the aqueous cleavage of the Si-N bond of Si(OH)3-NH2 (a cluster model of silicon nitride) by water (helped by NH3), 3 further explicit waters, etchant at 1 mol/L, associative path by ωB97M-V/C-PCM//B3LYP-D4 (remark: this method missed its lab check; the change with temperature is unreliable; ωB97M-V's Si-N barriers are far below those from measured etch rates) => log₁₀(k_TST/s⁻¹) per bond (80 °C, [etchant] = 1 M) 3.5
Si-N cleavage reaction in the SiN_x wet etch by aqueous H3PO4 (model cluster Si(NH2)2F-NHSiH3), no further explicit waters, etchant at 1 mol/L, associative path by ωB97M-V/C-PCM//B3LYP-D4 (remark: this method missed its lab check; the change with temperature is unreliable; probably overstates the barrier, as another protonated group would leave first; ωB97M-V's Si-N barriers are far below those from measured etch rates) => log₁₀(k_TST/s⁻¹) per bond (80 °C, [etchant] = 1 M) 6.0, log₁₀(k_TST/s⁻¹) per bond (160 °C, [etchant] = 1 M) 7.5
Sc-O bond breaking by acid hydrolysis (H3O⁺, aqueous) in the Sc(OH)F(H2O)-OSc(OH)2(H2O) cluster model of Sc2O3, reactants plus 3 explicit H2O, etchant conc. 1 M, hydrolysis route by PBE0-D3(BJ)/SMD//B3LYP-D4 (remark: this method missed its lab check; the change with temperature is unreliable; the metal has fewer neighbors than in many solids, so may react far more easily than its film; the metal may hold too few waters; ωB97M-V's barriers on metals are below measured ones; forms with a further bridge, which can be much lower, were left out) => log₁₀(k_TST/s⁻¹) per bond (80 °C, [etchant] = 1 M) 5.2, log₁₀(k_TST/s⁻¹) per bond (160 °C, [etchant] = 1 M) 6.4
F⁻ attack on a GeH3-SiH3 cluster representing SiGe with Ge–Si bond rupture in aqueous medium, adduct-free direct pathway, 1 M etchant, 3 added explicit waters by LC-ωPBE-D3(BJ)/SMD//B3LYP-D4 (remark: this method missed its lab check; the change with temperature is unreliable; ωB97M-V's barriers for Ge and SiGe are far above those from measured etch rates) => log₁₀(k_TST/s⁻¹) per bond (80 °C, [etchant] = 1 M) -15.1
cleavage of the Si–O bond by aqueous HF2⁻ in the SiF3-OSiF3 cluster model of SiO2, 3 extra explicit H2O, [etchant] = 1 M, associative pathway by LC-ωPBE-D3(BJ)/SMD//B3LYP-D4 (remark: this method missed its lab check; the change with temperature is unreliable; rough, as its top isn't a saddle; a lower path may exist) => log₁₀(k_TST/s⁻¹) per bond (80 °C, [etchant] = 1 M) 2.4
the aqueous cleavage of the Si-C bond of SiF3-CH3 (a cluster model of a low-k organosilicate) by HF2⁻, 3 further explicit waters, etchant at 1 mol/L, associative path by LC-ωPBE-D3(BJ)/SMD//B3LYP-D4 (remark: this method missed its lab check; the change with temperature is unreliable) => log₁₀(k_TST/s⁻¹) per bond (80 °C, [etchant] = 1 M) -6.1
HF2⁻-induced cleavage in water of the Si-Si bond in the SiH-Si dimer of a silicon cluster model (a nine-atom Si(100) cage plus H caps), 3 extra explicit H2O, [etchant] = 1 M, associative pathway by PBE0-D3(BJ)/SMD//B3LYP-D4 (remark: this method missed its lab check; the change with temperature is unreliable) => log₁₀(k_TST/s⁻¹) per bond (80 °C, [etchant] = 1 M) -0.8
the aqueous cleavage of the Ga-Sb bond of Ga(OH)2(H2O)-SbH2 (a cluster model of GaSb) by HBr, 3 further explicit waters, etchant at 1 mol/L, its parts already together, direct path with no adduct by ωB97M-V/C-PCM//B3LYP-D4 (remark: this method missed its lab check; the change with temperature is unreliable; a lower path may exist; the metal has fewer neighbors than in many solids, so may react far more easily than its film; the metal may hold too few waters; ωB97M-V's barriers on metals are below measured ones) => common logarithm of the transition-state theory (TST) rate per bond per second with 1 molar pre-associated etchant at 80 °C -2.6
aqueous cleavage of the Sn-O bond of Sn(OH)3-OSn(OH)2CH3 (a cluster model of a tin-oxo resist) by H2O2 (keeping its O-O bond), pathway with the entering group first bound to the metal, at 1 M etchant with 3 more explicit waters by LC-ωPBE-D3(BJ)/SMD//B3LYP-D4 (remark: this method missed its lab check; the change with temperature is unreliable; rough, as its top isn't a saddle; the metal has fewer neighbors than in many solids, so may react far more easily than its film; the metal may hold too few waters; ωB97M-V's barriers on metals are below measured ones; forms with a further bridge, which can be much lower, were left out) => log₁₀(k_TST/s⁻¹) per bond (80 °C, [etchant] = 1 M) 4.9
OH⁻-induced rupture of the Si–Br bond of SiH3-Br in aqueous media, adduct-free direct pathway, 1 M etchant, 3 added explicit waters by r2SCAN-D4/SMD//B3LYP-D4 (remark: this method missed its lab check; the change with temperature is unreliable; rough, as its top isn't a saddle) => log₁₀(k_TST/s⁻¹) per bond (80 °C, [etchant] = 1 M) 7.4
aqueous cleavage of the Si-Si bond of Si(OH)-Si under the dimer of a nine-atom cage cut from Si(100) and capped with H (a cluster model of silicon) by HF, 3 extra explicit H2O, [etchant] = 1 M, associative pathway by r2SCAN-D4/SMD//B3LYP-D4 (remark: this method missed its lab check; the change with temperature is unreliable) => log₁₀(k_TST/s⁻¹) per bond (80 °C, [etchant] = 1 M) 0.4
aqueous reaction Si(NH2)2F-NHSiH3 + HF2⁻ (Si–N scission, SiN_x cluster model), 3 extra explicit H2O, [etchant] = 1 M, associative pathway by ωB97M-V/C-PCM//B3LYP-D4 (remark: this method missed its lab check; the change with temperature is unreliable; probably overstates the barrier, as another protonated group would leave first; another path, with a much lower barrier, may be taken instead; ωB97M-V's Si-N barriers are far below those from measured etch rates) => log₁₀(k_TST/s⁻¹) per bond (80 °C, [etchant] = 1 M) 3.5